First-principles data

r2SCAN+rVV10//rev-vdW-DF2 predicts that the dissociation of adsorbed Si2H6 into adsorbed SiH3SiH2 and H on Cl-precovered Mo(321) (7.2 Cl atoms per nm²) (cell cross-section 1.11 nm^2) (remark: the same calculation in rev-vdW-DF2 missed its lab check on clean surfaces' barriers; the layer rearranges into a higher form than its reference, and a lower one may exist) has an apparent activation energy relative to the gas-phase reactant of -1.09 eV. r2SCAN+rVV10//rev-vdW-DF2 predicts that the reaction Al(C2H5)3* → Al(C2H5)2* + C2H5* on Al/Ni-terminated NiAl(110) precovered with 3.2 C2H5 per nm² (0.94 nm² cell) (remark: the same calculation in rev-vdW-DF2 missed its lab check on clean surfaces' barriers; the saddle has no imaginary mode on a rigid slab; any barrier to entering the layer is left out) has an apparent activation energy relative to the gas-phase reactant of -1.14 eV. r2SCAN+rVV10//rev-vdW-DF2 predicts that Ti(CH3)Cl3(ads) → Ti(CH3)Cl2(ads) + Cl(ads) on C54 TiSi2(111) (Si termination, CH3 precoverage 8.8 nm⁻²) (cell cross-section 1.36 nm^2) (remark: the same calculation in rev-vdW-DF2 missed its lab check on clean surfaces' barriers; the barrier may be too high, as the path starts above the reactants' lowest state; the surface itself rearranges; the layer rearranges into a higher form than its reference, and a lower one may exist; may include a further rebuilding of the surface) has an apparent activation energy relative to the gas-phase reactant of 1.55 eV. optB88-vdW//rev-vdW-DF2 predicts that the reaction Ru(PhEt)(chd)* → Ru(cyclo[CH2CHCHCHCHCH])(PhEt)* + H* on Ru(10-15) precovered with 1.2 PhEt per nm² (1.69 nm² cell, PhEt: ethylbenzene, chd: 1,3-cyclohexadiene) (remark: the same calculation in rev-vdW-DF2 missed its lab check on clean surfaces' barriers) has an apparent activation energy relative to the gas-phase reactant of -4.73 eV and a change in transition-state energy from the clean surface, with both energies relative to the gas of 0.33 eV. RPBE//rev-vdW-DF2 gives the reaction SiH3CH3* → SiH2CH3* + H* on Si-terminated TaSi2(10-12) precovered with 15.7 F per nm² (1.53 nm² cell) (remark: the layer has a lower arrangement that the search missed; the surface itself rearranges; counts from the reactant's rearranged layer; the search may have missed a lower arrangement of the layer; may include a further rebuilding of the surface; any barrier to entering the layer is left out) an apparent activation energy relative to the gas-phase reactant of 1.32 eV. rev-vdW-DF2 gives *RhH(CO)4 → *Rh(CO)4 + *H on CO*-precovered Rh(111), 6.0 CO* nm⁻² (cell cross-section 1.01 nm^2) (remark: this method missed its lab check on clean surfaces' barriers; the layer rearranges into a higher form than its reference, and a lower one may exist; any barrier to entering the layer is left out) an apparent activation energy relative to the gas-phase reactant of -2.99 eV. optB88-vdW//rev-vdW-DF2 gives the dissociation of adsorbed WOF4 into adsorbed WOF3 and F on O-covered, Si-terminated tetragonal WSi2(112) (12.1 O nm⁻²) (cell cross-section 1.24 nm^2) (remark: the same calculation in rev-vdW-DF2 missed its lab check on clean surfaces' barriers; the barrier may be too high, as the path starts above the reactants' lowest state; the surface itself rearranges; the layer rearranges into a higher form than its reference, and a lower one may exist; may include a further rebuilding of the surface; DFT didn't follow the whole path; an earlier saddle may be higher) an apparent activation energy relative to the gas-phase reactant of 0.26 eV. RPBE//rev-vdW-DF2 gives SiHCl3(ad) → SiCl3(ad) + H(ad) on Co/Si-terminated CoSi(100) precovered with CO at 3.4 × 10¹⁴ cm⁻² (cell cross-section 1.17 nm^2) (remark: an earlier saddle may be higher) an apparent activation energy relative to the gas-phase reactant of 0.42 eV. r2SCAN+rVV10//rev-vdW-DF2 predicts that the surface reaction HCOOH* → HCO* + OH* on Ir(211) precovered with 1.6 (EtCp)/nm² (cell cross-section 1.82 nm^2) (remark: the same calculation in rev-vdW-DF2 missed its lab check on clean surfaces' barriers; any barrier to entering the layer is left out) has an apparent activation energy relative to the gas-phase reactant of -0.85 eV. optB88-vdW//rev-vdW-DF2 gives the reaction SiH3CH3* → SiH2CH3* + H* on Si-terminated tetragonal MoSi2(112) precovered with 4.0 PF3 per nm² (cell cross-section 1.24 nm^2) (remark: the same calculation in rev-vdW-DF2 missed its lab check on clean surfaces' barriers; the layer has a lower arrangement that the search missed; the surface itself rearranges; counts from the reactant's rearranged layer; the top may be too high, as its layer is in a higher form than the reactant's; the search may have missed a lower arrangement of the layer; only an estimate, as no saddle converged) an apparent activation energy relative to the gas-phase reactant of 0.45 eV. RPBE//rev-vdW-DF2 gives the reaction TiI4* → TiI3* + I* on Al-terminated Al3Ti(110) precovered with 17.9 Ti per nm² (1.4 nm² cell) (remark: the program warned about an electronic state) an apparent activation energy relative to the gas-phase reactant of -4.99 eV and a change in transition-state energy from the clean surface, with both energies relative to the gas of -3.99 eV. optB88-vdW//rev-vdW-DF2 predicts that SiH3Cl* → SiH3* + Cl* on Ru/Si-terminated RuSi(110) (CsCl-type) with 13.4 O per nm² already adsorbed (cell cross-section 0.97 nm^2) (remark: the same calculation in rev-vdW-DF2 missed its lab check on clean surfaces' barriers; the layer has a lower arrangement that the search missed; the barrier may be too high, as the path starts above the reactants' lowest state; the surface itself rearranges; counts from the reactant's rearranged layer; the top may be too high, as its layer is in a higher form than the reactant's; may include a further rebuilding of the surface) has an apparent activation energy relative to the gas-phase reactant of 2.38 eV. RPBE//rev-vdW-DF2 predicts that CH3Cl* → CH3* + Cl* on the Si-terminated Mo5Si3(110) surface has an apparent activation energy relative to the gas-phase reactant of 0.62 eV. RPBE//rev-vdW-DF2 gives Si2Cl6* → SiCl2SiCl3* + Cl* on Ni/Si-terminated NiSi(111) with 1.3 iPr-amd per nm² (1.54 nm² cell, iPr-amd: N,N'-diisopropylacetamidinate) an apparent activation energy relative to the gas-phase reactant of 1.06 eV. rev-vdW-DF2 gives the elementary step MoO2Br2* → MoO2Br* + Br* on the Si termination of Mo3Si(110) at 11.8 nm⁻² O precoverage (cell cross-section 1.35 nm^2) (remark: this method missed its lab check on clean surfaces' barriers; the layer has a lower arrangement that the search missed; the saddle has no imaginary mode on a rigid slab; the surface itself rearranges; the layer rearranges into a higher form than its reference, and a lower one may exist; any barrier to entering the layer is left out) an apparent activation energy relative to the gas-phase reactant of -1.81 eV. rev-vdW-DF2 gives the step HCl* → Cl* + H* on the Al-terminated RuAl(100) surface with a Cl precoverage of 5.6 nm⁻² (cell cross-section 1.07 nm^2) (remark: this method missed its lab check on clean surfaces' barriers; the search may have missed a lower arrangement of the layer; any barrier to entering the layer is left out) an apparent activation energy relative to the gas-phase reactant of -0.37 eV. optB88-vdW//rev-vdW-DF2 predicts that the reaction IrCl(CO)3* → IrCl(CO)2* + CO* on Al/Ir-terminated IrAl(110) precovered with 7.8 H per nm² (1.02 nm² cell) (remark: the same calculation in rev-vdW-DF2 missed its lab check on clean surfaces' barriers; the layer rearranges into a higher form than its reference, and a lower one may exist; further bonds break past the saddle) has an apparent activation energy relative to the gas-phase reactant of -2.47 eV and a change in transition-state energy from the clean surface, with both energies relative to the gas of 0.37 eV. r2SCAN+rVV10//rev-vdW-DF2 predicts that the reaction Ta(CH3)3Cl2* → Ta(CH3)2Cl2* + CH3* on Al-terminated Al3Ta(110) precovered with 17.2 H per nm² (1.4 nm² cell) (remark: the same calculation in rev-vdW-DF2 missed its lab check on clean surfaces' barriers; the surface itself rearranges; the layer rearranges into a higher form than its reference, and a lower one may exist; the search may have missed a lower arrangement of the layer; may include a further rebuilding of the surface; any barrier to entering the layer is left out; only an estimate, as no saddle converged; DFT didn't follow the whole path) has an apparent activation energy relative to the gas-phase reactant of 0.23 eV. r2SCAN+rVV10//rev-vdW-DF2 gives the reaction Co(CO)3(NO)* → Co(CO)3* + NO* on Si-terminated CoSi2(111) precovered with 5.4 N per nm² (1.12 nm² cell) (remark: the same calculation in rev-vdW-DF2 missed its lab check on clean surfaces' barriers; the layer has a lower arrangement that the search missed; the barrier may be too high, as the path starts above the reactants' lowest state; the saddle has no imaginary mode on a rigid slab; the surface itself rearranges; the layer rearranges into a higher form than its reference, and a lower one may exist; may include a further rebuilding of the surface; the layer is metastable) an apparent activation energy relative to the gas-phase reactant of -1.42 eV. r2SCAN+rVV10//rev-vdW-DF2 gives the reaction AlI3* → AlI2* + I* on Al/Co-terminated CoAl(110) precovered with 6.6 Cl per nm² (0.91 nm² cell) (remark: the same calculation in rev-vdW-DF2 missed its lab check on clean surfaces' barriers; the saddle has no imaginary mode on a rigid slab; the layer rearranges into a higher form than its reference, and a lower one may exist; any barrier to entering the layer is left out; the slab's lower magnetic state isn't used) an apparent activation energy relative to the gas-phase reactant of -0.79 eV. RPBE//rev-vdW-DF2 gives the surface step Rh(CH2CHCH2)(CO)2(ads) → Rh(CO)2(ads) + CH2CHCH2(ads) on Al/Rh-terminated RhAl(110) with a preadsorbed C2H5 coverage of 4.0 nm⁻² (cell cross-section 1.01 nm^2) (remark: DFT didn't follow the whole path) an apparent activation energy relative to the gas-phase reactant of 1.73 eV and a change in transition-state energy from the clean surface, with both energies relative to the gas of 2.42 eV. RPBE//rev-vdW-DF2 predicts that Si3H8(ads) → SiH3SiH2SiH2(ads) + H(ads) on Si-terminated IrSi(011), axes b < a < c, at an Cl precoverage of 8.9 nm⁻² (cell cross-section 1.57 nm^2) (remark: the saddle has no imaginary mode on a rigid slab; any barrier to entering the layer is left out; DFT didn't follow the whole path) has an apparent activation energy relative to the gas-phase reactant of 1.41 eV. RPBE//rev-vdW-DF2 gives the reaction Cu(Me-amd)* → Cu* + Me-amd* on Al-terminated θ-CuAl2(001) precovered with 6.2 C2H5 per nm² (1.46 nm² cell, Me-amd: N,N'-dimethylacetamidinate) (remark: the layer has a lower arrangement that the search missed; the barrier may be far too high, as the path may not begin at the reactant's lowest pose; the saddle has no imaginary mode on a rigid slab; the surface itself rearranges) an apparent activation energy relative to the gas-phase reactant of 0.62 eV.